| formula | symmetry | case | method | calculated band gap [eV] |
|---|---|---|---|---|
| Ba2GaNbO6 | Fm-3m | biaxially strained by -3% in the (111) plane | TASK | 4.21 |